First-principles data

According to PBEsol ΔSCF on r2SCAN+rVV10 geometries, a C atom (in C5H8O2; bonded to 3 H and C; one of 2 alike) of reacted acetylacetone (enol) (turned into C6H11O2 (with CH3 from the slab, on Si)) on amorphous SiO2 with 2.1 OSiMe3 and 2.1 OH per nm² (coverage 0.69 per nm²) (remark: its lab check passed, but had no case like this; one small patch, and a learned potential made the glass; the surface is metastable, as it has a lower form; other products may be lower) has a C 1s core ionization energy (relative to the vacuum level of the surface with no adsorbate, calibrated using one experimental peak) of 289.43 eV.
According to r2SCAN ΔSCF on r2SCAN+rVV10 geometries, a C atom (bonded to O and Mo; one of 6 alike) of intact adsorbed Mo(CO)6 on fluorinated (001)-oriented m-HfO2 slab with 7.6 bridge-bonded F atoms per nm² (coverage 0.95 per nm²) (remark: its lab check passed, but had no case like this; one of several forms of this termination; the surface is metastable, as it has a lower form) has a C 1s core ionization energy (relative to the vacuum level of the surface with no adsorbate, calibrated using one experimental peak) of 293.58 eV.
According to r2SCAN ΔSCF on r2SCAN+rVV10 geometries, a C atom (bonded to 3 H and O; one of 3 alike) of intact adsorbed Al(OMe)3 on hydroxylated α-Al2O3(0001) surface with 15.3 bridging OH groups per nm² (coverage 0.73 per nm²) (remark: its lab check passed, but had no case like this) has a C 1s core ionization energy (relative to the vacuum level of the surface with no adsorbate, calibrated using one experimental peak) of 291.02 eV.
According to PBEsol ΔSCF on r2SCAN+rVV10 geometries, a C atom (bonded to H, O and 2 C; C-O 1.43 Å, C-C 1.51 to 1.52 Å; one of 3 alike) of intact adsorbed Hf(OiPr)4 on Ru(0001) (clean surface) (coverage 0.63 per nm²) (remark: its lab check passed, but had no case like this) has a C 1s binding energy (referenced to the Fermi level, calibrated to one measured line) of 286.21 eV.
At the r2SCAN ΔSCF on r2SCAN+rVV10 geometries level, a C atom (bonded to 3 H and C; 1.8 Å above the adsorbate-free surface's top heavy atom; one of 2 alike) of intact adsorbed GaEt3 on β-Si3N4(0001) with 6.0 OH and 6.0 NH per nm² (coverage 0.67 per nm²) (remark: its lab check passed, but had no case like this; the surface is metastable, as it has a lower form) shows a C 1s core ionization energy (relative to the vacuum level of the surface with no adsorbate, calibrated using one experimental peak) of 289.53 eV.
According to HSE06 ΔSCF on r2SCAN+rVV10 geometries, a C atom (in C5H16NSi, which has no bond to the surface; bonded to 3 H and N; C-N 1.49 Å) of reacted SiMe3(NMe2) (turned into C5H16NSi (with H from the slab, with no bond to the surface)) on amorphous Ta2O5 with 4.7 OH per nm² (coverage 0.79 per nm²) (remark: its lab check passed, but had no case like this; one small patch, and a learned potential made the glass; the surface is metastable, as it has a lower form; other products may be lower) has a C 1s core ionization energy (relative to the vacuum level of the surface with no adsorbate, calibrated using one experimental peak) of 291.09 eV.
At the HSE06 ΔSCF on r2SCAN+rVV10 geometries level, a C atom (bonded to 3 H and Al; one of 2 alike) of intact adsorbed AlMe2(OiPr) on F-terminated Si(100)-(2×1) (one F per dimer atom) (coverage 0.85 per nm²) (remark: its lab check passed, but had no case like this; at best metastable, as a reacted form is lower) shows a C 1s core ionization energy (relative to the vacuum level of the surface with no adsorbate, calibrated using one experimental peak) of 289.73 eV.
According to PBEsol ΔSCF on r2SCAN+rVV10 geometries, a C atom (bonded to 2 H, C and P) of intact adsorbed BuPO3H2 on hydroxylated anatase TiO2(001), with 4.7 terminal OH per nm² (coverage 0.78 per nm²) (remark: its lab check passed, but had no case like this; the real surface's full reconstruction is left out) has a C 1s core ionization energy (relative to the vacuum level of the surface with no adsorbate, calibrated using one experimental peak) of 290.68 eV.
At the PBEsol ΔSCF on r2SCAN+rVV10 geometries level, a C atom (bonded to O and Cr, and to Si and Ni of the surface) of intact adsorbed Cr(CO)6 on bare NiSi (010) substrate (Pnma axes, b < a, c) (coverage 0.89 per nm²) (remark: its lab check passed, but had no case like this; the thin slab distorts; the surface is metastable, as it has a lower form; at best metastable, as a reacted form is lower) shows a C 1s binding energy (referenced to the Fermi level, calibrated to one measured line) of 284.64 eV.
According to HSE06 ΔSCF on r2SCAN+rVV10 geometries, a C atom (in C6O5W; bonded to O and W, and to N of the surface) of reacted W(CO)6 (split into C6O5W (on Al and N) and O (on Al)) on bare AlN(10-10) (coverage 1.08 per nm²) (remark: its lab check passed, but had no case like this; other products may be lower; less sure, as electrons probably drifted into a level that the hole pulls down) has a C 1s core ionization energy (relative to the vacuum level of the surface with no adsorbate, calibrated using one experimental peak) of 292.02 eV.
According to PBEsol ΔSCF on r2SCAN+rVV10 geometries, a C atom (in CO; bonded to O, and to Al of the surface) of the adsorbed product of the step CoCp(CO)2 → Co(C5H5)(CO)* + CO* on Al(111) (clean surface) (coverage 0.91 per nm²) (remark: its lab check passed, but had no case like this; the product may have lower forms) has a C 1s binding energy (referenced to the Fermi level, calibrated to one measured line) of 285.75 eV.
At the PBEsol ΔSCF on r2SCAN+rVV10 geometries level, a C atom (in C3NiO3; bonded to O and Ni; one of 3 alike) of the adsorbed product of the step Ni(CO)4 → Ni(CO)3* + CO* on Cu(111) (clean surface) (coverage 1.14 per nm²) (remark: its lab check passed, but had no case like this; the product may have lower forms) shows a C 1s binding energy (referenced to the Fermi level, calibrated to one measured line) of 286.15 eV.
At the r2SCAN ΔSCF on r2SCAN+rVV10 geometries level, a C atom (in C9H17N2O3Zr; bonded to H, 2 C and Zr; one of 5 alike) of the adsorbed product of the step O-Zr(C5H5)(NMe2)2* + O3 → O-Zr(C5H5)(NMe2)(NMeCH2-OOOH)* (earlier: ZrCp(NMe2)3 binds at O-H and loses NMe2 as HNMe2) on hydroxylated monoclinic ZrO2(-111), with 4.5 bridging OH per nm² (coverage 0.75 per nm²) (remark: its lab check passed, but had no case like this; the product may have lower forms) shows a C 1s core ionization energy (relative to the vacuum level of the surface with no adsorbate, calibrated using one experimental peak) of 289.15 eV.
According to RPBE ΔSCF on r2SCAN+rVV10 geometries, a C atom (in C2H5Al; bonded to 2 H and Al, and to 3 Ta of the surface) of reacted AlMe3 (split into C2H5Al (on Ta), H (on Ta) and CH3 (on Ta)) on Ta(110) (clean surface) (coverage 0.81 per nm²) (remark: its lab check passed, but had no case like this; other products may be lower) has a C 1s binding energy (referenced to the Fermi level, calibrated to one measured line) of 283.51 eV.
At the HSE06 ΔSCF on r2SCAN+rVV10 geometries level, a C atom (bonded to 2 H and C, and to Ge of the surface) of intact adsorbed C2H4 on bare Si0.5Ge0.5(100), with buckled dimers (p(2×2)) (coverage 0.82 per nm²) (remark: one random arrangement of the alloy) shows a C 1s core ionization energy (relative to the vacuum level of the surface with no adsorbate, calibrated using one experimental peak) of 288.78 eV.
At the RPBE ΔSCF on r2SCAN+rVV10 geometries level, a C atom (bonded to O and 3 C) of intact adsorbed tBuOH on Ir(111), with a quarter layer of O in fcc hollows (2×2) (coverage 0.98 per nm²) (remark: its lab check passed, but had no case like this) shows a C 1s binding energy (referenced to the Fermi level, calibrated to one measured line) of 286.30 eV.
According to HSE06 ΔSCF on r2SCAN+rVV10 geometries, a C atom (in C11H24HfN3; bonded to 3 H and N; one of 6 alike) of reacted HfCp(NMe2)3 (turned into C11H24HfN3 (with H from the slab, on O)) on Ge(100)-(2×1) with every dimer capped by one OH and one H, the OH groups aligned on one side of the row (coverage 0.78 per nm²) (remark: its lab check passed, but had no case like this; other products may be lower) has a C 1s core ionization energy (relative to the vacuum level of the surface with no adsorbate, calibrated using one experimental peak) of 290.07 eV.